First-principles data

intermetallic Ba4Hg3In (space group I4/mmm)
functional: r2SCAN
DOS at the Fermi level: 0.71 per eV per atom

C6H13NO3 (space group P-1)
functional: r2SCAN+rVV10
average Bader volume per C atom: 7.6 Å³
average Bader volume per H atom: 5.7 Å³
average Bader volume per O atom: 16.0 Å³
average Bader volume per N atom: 11.0 Å³

L10 PtZn (space group P4/mmm)
functional: r2SCAN
5d-projected electron count per Pt site in the occupied bands: 9.3
centroid of the occupied Pt 5d PDOS (E_F = 0): -3.48 eV
3d-projected electron count per Zn site in the occupied bands: 10
centroid of the occupied Zn 3d PDOS (E_F = 0): -7.52 eV

K3CdNi2F9 (potassium cadmium nickel fluoride) (space group P-3m1)
functional: r2SCAN+U
electron band mass: 0.62 m_e

intermetallic CaRh3Cu2 (space group P6/mmm)
functional: r2SCAN
mean atomic volume: 16.1 Å3/atom

intermetallic Pd3Au2Al4 (space group C2/m)
functional: r2SCAN
mean atomic volume: 15.0 Å3/atom

LaMoN3 (space group Ama2)
functional: r2SCAN
formation energy: -1.08 eV/atom

Cs4NpF10 (cesium neptunium fluoride) (space group I4/m)
functional: r2SCAN
NN Np–F separation: 2.12 Å
NN Cs–F separation: 2.78 Å

Ca3ZnGe5O14 (space group P321)
functional: r2SCAN
electron band mass: 0.40 m_e

Fr3RbSe2 (space group P-4m2)
functional: r2SCAN+rVV10
energy above the convex hull: 30 meV atom⁻¹
density ρ: 5.13 g/cm^3
ΔE_f with SOC: -1.219 eV/atom

Ba2Cu2SeSF2 (space group P4mm)
functional: HSE06
calculated smallest valence-to-conduction band separation at the same k-point: 2.65 eV
bandgap calculated with spin–orbit coupling (SOC): 2.63 eV

VZnGa (space group P4/nmm)
functional: r2SCAN
vanadium electric field gradient (V_zz): 0.55 ×10²¹ V/m²
EFG asymmetry (V): 0.00
abs(C_Q) for V: 0.687 MHz
highest ν_NQR(V): 0.147 MHz
zinc electric field gradient (V_zz): -5.92 ×10²¹ V/m²
EFG asymmetry (Zn): 0.00